Task: estimate the PBEsol ΔSCF on r2SCAN+rVV10 geometries result for a surface Ru atom (bonded to H, 6 Al and 4 Ru; level with the adsorbate-free surface's top heavy atom; one of 2 alike) beside reacted HBr (split into Br (on Al and Ru) and H (on Ru)) on RuAl(110) (clean surface) (surface concentration Γ = 1.00 nm⁻²) (remark: its lab check passed, but had no case like this; its calibration, in a metal, may not carry over; other products may be lower).
Answer: core-level Ru 3d5/2 binding energy (from the Fermi level, calibrated to one measured line) 278.63 eV

Q: What does PBEsol ΔSCF on r2SCAN+rVV10 geometries give for a Ru atom (in HO4Ru; bonded to 4 O) of reacted RuO4 (turned into HO4Ru (with H from the slab, on Ru)) on H/Ru(0001) (1 ML, fcc hollow) (surface concentration Γ = 0.99 nm⁻²) (remark: its lab check passed, but had no case like this; other products may be lower; less sure for a transition metal in a compound)?
A: The core-level Ru 3d5/2 binding energy (from the Fermi level, calibrated to one measured line) is 282.45 eV and the core-level Ru 3d5/2 binding-energy shift (relative to the substrate's own line) is 2.46 eV.